First-principles data

Compound, System, Method, Remark, Mean Bader charge of La [e], Mean Bader charge of Hf [e], Mean Bader charge of Zr [e], Mean Bader charge of O [e]
tetragonal (P42/nmc) Hf0.5Zr0.5O2 with La on 6.25% of the cation sites and compensating vacancies on 1.56% of the O sites, "clamped to the polar phase's (111) plane at 0% biaxial strain, in its own lowest orientation, one quasi-random Hf15Zr15La2O63 cell", r2SCAN+rVV10, "the tetragonal cell is distorted, and is tetragonal only on average", 2.15, 2.73, 2.69, -1.36